Calculated properties

Task: estimate the r2SCAN meta-GGA result for GeWO5 [I-4].
Answer: energy of formation -2.0 eV/atom

Q: What does r2SCAN+U give for the (11-22) surface of LiScMo3O8 [P63mc] (remark: may be polar)?
A: The surface energy is 1.6 J/m2.

Task: estimate the r2SCAN meta-GGA result for Li4NO7Ti4 [#25].
Answer: largest atomic moment 0.34 μB, magnetisation 0.05 T, size of the spin polarisation at Fermi level 1 % and lead of parallel spins over the best other order -11.8 meV per magnetic atom

Task: estimate the r2SCAN+rVV10 result for SrCN2 [Pnnm].
Answer: energy of formation -1.0 eV/atom
Experimentally, SrCN2 (phase not stated) has a formation enthalpy of -72.5 kcal/mol (298 K).

Task: estimate the r2SCAN meta-GGA result for MgSb2Se4 [R-3m].
Answer: density 5.26 g/cm³, energy above competing phases 41 meV/atom and cohesive energy 3.01 eV/atom

Q: What does Boltzmann equation in r2SCAN+rVV10, with Ge's mass set to 207 give for YGeTe3 [Cmc21] (temperature: 300, mass of: Ge, mass: 207.0)?
A: The mean lattice thermal conductivity at 300 K by the Boltzmann equation in r2SCAN, with one element's mass changed is 2.57 W/(m K), the lattice thermal conductivity in its best direction at 300 K by the Boltzmann equation in r2SCAN, with one element's mass changed is 3.42 W/(m K), the lattice thermal conductivity in its worst direction at 300 K by the Boltzmann equation in r2SCAN, with one element's mass changed is 0.91 W/(m K), the ratio of the best direction's lattice thermal conductivity to the worst's at 300 K by the Boltzmann equation in r2SCAN, with one element's mass changed is 3.75, the mean lattice thermal conductivity with one isotope of each element at 300 K by the Boltzmann equation in r2SCAN, with one element's mass changed is 2.62 W/(m K) and the mean width of the phonons, as a share of their frequency, at 300 K by the Boltzmann equation in r2SCAN, with one element's mass changed is 1.02 %.

Q: What does r2SCAN meta-GGA give for a Pb2S4Th(110) slab [#122]?
A: The surface energy is 0.4 J/m2.

Q: What does r2SCAN meta-GGA give for AlHfPd4 [#139]?
A: The computed band gap is 0.0 eV.

Task: estimate the r2SCAN meta-GGA result for N2ScZr [#166] (spin-orbit: if heavy).
Answer: phonon-limited resistivity at 300 K along the best direction in r2SCAN, with any correction for spin-orbit coupling 12.97 μΩ cm, ratio of the highest to the lowest resistivity by direction in r2SCAN, with any correction for spin-orbit coupling 1.08, phonon-limited resistivity at 77 K by Ziman's formula in r2SCAN, with any correction for spin-orbit coupling 0.72 μΩ cm, rise of the phonon-limited resistivity with temperature at 300 K in r2SCAN, with any correction for spin-orbit coupling 0.476 % per K, Drude lifetime of the electrons at 300 K 8.6 fs and plasma energy in r2SCAN 6.55 eV

Task: estimate the r2SCAN+U result for Li5Cu3Ti3GeO12 [P-1].
Answer: density 4.44 g/cm³ and energy above competing phases 10 meV/atom

Q: What does rev-vdW-DF2 give for SnTe4 [#166]?
A: The volume is 32 Å³/atom.

Task: estimate the r2SCAN meta-GGA result for CoVZr2 [#62].
Answer: density 6.85 g/cm³, energy above competing phases 228 meV/atom, cohesive energy 5.13 eV/atom and states at Fermi level 0.82 per eV per atom